Formula  Symmetry  Theory  Remark  Calculated band gap [eV]
Rb3SmV2O8  P-3m1  HSE  4f levels left out  5.0
orthorhombic VIr5  Cmmm  HSE  -  0.0